Simulation summary

near-interface Ge dangling bond backed by three Ge, GeO2 on Ge(110), 0.9 Å into the Ge from interface 1, total charge 0, reaction: Ge• + H2 → Ge-H + H by r²SCAN+rVV10 (remark: one path at one site in one model; the released atom ends up bonded, not free; may include a change elsewhere in the stack; not checked against measurements) => energy of the initial state relative to the neutral dangling bond alone and H2 in the gas -0.05 eV, energy of the transition state relative to the neutral dangling bond alone and H2 in the gas 0.72 eV, energy of the final state relative to the neutral dangling bond alone and H2 in the gas 0.07 eV
N dangling bond (backed by two Si) near the interface of Si3N4 on GaN(1-100), 3.4 Å into the amorphous Si3N4 from interface 2, total charge 0, reaction: N• + H2 → N-H + H by RPBE (remark: one path at one site in one model; the released atom ends up bonded, not free; not checked against measurements) => energy of the initial state relative to the neutral dangling bond alone and H2 in the gas 0.88 eV